First-principles data

At the HSE06 hybrid DFT level, Cu$_2$CdSiSe$_2$Te$_2$ in #5 (-3% axial strain in the [001] direction) shows an average volume per atom of 25 A^3/atom.
At the DFT (PBEsol) level, Cd$_5$Cu$_3$ in #107 shows an average volume per atom of 17 A^3/atom.
At the HSE06 hybrid DFT level, Pb4 S1 Se1 Te2 in P4/mmm, no. 123 shows an average volume per atom of 32 A^3/atom.
At the MACE-MPA-0+D3(BJ) (machine-learned potential) level, Bi$_2$TeO$_6$ in #41 shows an average volume per atom of 14 A^3/atom.